Calculated properties

- AgHgRu2O7 in Imma: r²SCAN (remark: the magnetic order is undecided) magnetic moment 0.00 Bohr magnetons per atom